DFT results

amorphous In-Ga-Zn oxide (In:Ga:Zn = 1:1:4), O atom (bonded to 1 Ga and 3 Zn at 1.90 to 2.15 Å), defect-free, quenched sample 4 / HSE06 on r²SCAN geometries (remark: such values missed their lab check; a learned potential made the glass) / oxygen-17 quadrupolar coupling C_Q: -2.94 MHz
freestanding (011)-oriented Hf₀.₅Zr₀.₅O₂ thin film 8 cation layers thick, cut from the ferroelectric orthorhombic Pca2_1 phase, alternating hafnium and zirconium planes, polar direction c, 1 by 2 cell of area 75 Å² in which the positive face gains 1 F⁻ and the negative face has 1 O replaced by F / PBEsol on r²SCAN+rVV10 geometries (remark: not checked against measurements) / total energy of the corresponding bulk phase relative to the bulk m-phase (P21/c): 55.2 meV per cation / vacuum level difference between the polar faces (positive minus negative): -0.20 eV
NiAl (Pm-3m), interstitial F, under 1 bar of F2, if no compound forms / RPBE on rescaled r²SCAN geometries (remark: not checked against measurements) / log₁₀ c_eq (dissolved F atoms per host atom, T = 100 °C): -9.2 / log₁₀ c_eq (dissolved F atoms per host atom, T = 400 °C): -6.7 / log₁₀ c_eq (dissolved F atoms per host atom, T = 800 °C): -5.4
uncovered (0001) face of ruthenium, surface Ru atom (bonded to 9 Ru, and to C of the adsorbate; 0.1 Å above the adsorbate-free surface's top heavy atom) beside the adsorbed product of the step Ni(CO)4 → Ni(CO)3* + CO*, θ = 0.99 nm⁻² / r²SCAN+rVV10 (remark: the product may have lower forms) / smallest bonded Ru–Ru distance: 2.69 Å / longest Ru-Ru bond distance: 2.72 Å / Ru(surface)-C(adsorbate) bond distance: 1.88 Å